With r²SCANh, we obtain for tetragonal ordered LiBr0.75Cl0.25 in #121 a formation energy from the elements of -1.85 eV/atom.

Calculations on orthorhombic Ba2CdTe3 in #62 with r²SCAN yield a net magnetization of 0.00 Bohr magnetons per atom.

With DD-r²SCANH with spin-orbit coupling, we obtain for triclinic Bi3SbO7 in #2 a difference between the lowest direct and fundamental band gaps (E_dir − Eg) in DD-r2SCANH of 0.09 eV.

With HSE06, we obtain for cubic LiNbRhGa in #216 a calculated band-gap energy of 0.98 eV.

Calculations on tetragonal Rh8IrAg3Zn12 in #139 with PBEsol yield a mean atomic volume of 13.5 Å³/atom.

With PBE, we obtain for cubic Na3Ir4Si4 in #217 a crystallographic density Dx of 7.77 g/cc, an energy relative to competing phases of -1 meV per atom, a cohesive energy of the solid of 5.12 eV/atom and a density of states at the Fermi level of 0.45 per eV per atom.

Calculations on hexagonal ScMn8Ge4 in #191 with r²SCAN yield a net magnetization of 0.52 Bohr magnetons per atom.

With r²SCAN+rVV10, we obtain for orthorhombic NaBiO2 in #43 a crystallographic density Dx of 7.31 g/cc and a cohesive energy of the solid of 3.82 eV/atom.

With r²SCAN+D4, we obtain for tetragonal TaI4Br in #79 a mean atomic volume of 41.8 Å³/atom.

With r²SCAN+U, we obtain for tetragonal Ge2V3O10 in #136 a highest magnetic moment on any atom of 0.84 μB, a saturation magnetisation μ_0M_s of 0.00 T and an E(lowest non-FM order) − E(FM) of -3 meV per magnetic atom.

With r²SCAN, we obtain for Li2RuO3 in C2/c a net magnetization of 0.33 Bohr magnetons per atom.

With r²SCAN+rVV10, we obtain for RbNaO in P4/nmm a formation energy from the elements of -1.27 eV/atom.

With r²SCAN+rVV10, we obtain for trigonal Bi2Sn5Te6Se2 in #164 a formation energy from the elements of -0.30 eV/atom.

With r²SCAN, we obtain for hexagonal Ni6Si2B in #189 a net magnetization of 0.00 Bohr magnetons per atom.

With r²SCANh, we obtain for BaCuTeF in P4/nmm a net magnetization of 0.00 Bohr magnetons per atom.

Calculations on cubic Cs3IO4 in #217 with r²SCAN yield a calculated minimum direct band gap of 2.38 eV.